Calculated properties

DFT-PBE run on monoclinic MnRhP₄ (P2/m), (110)-oriented surface, 4.8 Å thick film finished: work function Φ = 4.79 eV
DFT-PBEsol run on rhombohedral Ag (R-3m), (10-11)-oriented surface, 9.8 Å thick film finished: work function Φ = 4.53 eV [lab value: Ag (Fm-3m): work function 4.52 eV]
DFT-PBEsol run on InAlSTe₂, isolated sheet (remark: doubtful) finished: work function Φ = 5.51 eV
DFT-r2SCAN run on rhombohedral MgZr (R-3m), (11-20)-oriented surface, 9.1 Å thick film finished: work function Φ = 3.33 eV